Simulation summary

Task: estimate the r2SCAN+D3(BJ) result for NbS₄Se₄W₃ (space group P6̄m2, hexagonal) (ε_biax = -3% in the (0001) plane).
Answer: strain normal to the (0001) plane 1.397 %

Q: What does DFT-r2SCAN give for Ba3Mn2FeO9 (space group P3m1) (-1.5% biaxial strain in the (0001) plane)?
A: The strain normal to the (0001) plane is 0.454 %.

Q: What does DFT-r2SCAN give for AlNi₂PtSc₄ (space group R3̄m, rhombohedral) (ε_biax = -1% in the (0001) plane)?
A: The strain normal to the (0001) plane is 0.969 %.

Task: estimate the DFT-r2SCAN result for As₂BaCu₄ (space group R3̄m, rhombohedral) (ε_biax = +1.6% in the (0001) plane).
Answer: strain normal to the (0001) plane -0.934 %

Q: What does DFT-r2SCAN give for Hf3Zr3CoBi2 (space group P-62m) (+0.5% biaxial strain in the (0001) plane)?
A: The strain normal to the (0001) plane is -0.445 %.

Q: What does DFT-HSE06 give for Al₄As₅In₂Sb (space group P3m1, trigonal) (ε_biax = +0.5% in the (0001) plane)?
A: The strain normal to the (0001) plane is -0.230 %.

Task: estimate the r2SCAN+D3(BJ) result for GaSTeTl (space group P3m1, trigonal) (ε_biax = +2% in the (0001) plane).
Answer: strain normal to the (0001) plane -1.549 %

Task: estimate the DFT-r2SCAN result for IrLaO₆Sb (space group P312, trigonal) (ε_biax = -1.5% in the (0001) plane).
Answer: strain normal to the (0001) plane 1.956 %

Task: estimate the HSE06+D3 result for Cl₃Si (space group R3̄, rhombohedral) (ε_biax = -0.8% in the (0001) plane).
Answer: strain normal to the (0001) plane 0.071 %

Task: estimate the DFT-PBEsol result for Br₃CsMn (space group P6₃/mmc, hexagonal) (ε_biax = +1% in the (0001) plane) (remark: not the ground state).
Answer: strain normal to the (0001) plane -0.280 %

Q: What does r2SCAN+rVV10 give for MoNb₂ReSe₈ (space group P3m1, trigonal) (ε_biax = -1% in the (0001) plane)?
A: The strain normal to the (0001) plane is 0.323 %.

Task: estimate the DFT-HSE06 result for CdGa₄Sb₄Se (space group R3m, rhombohedral) (ε_biax = +1.6% in the (0001) plane).
Answer: strain normal to the (0001) plane -0.745 %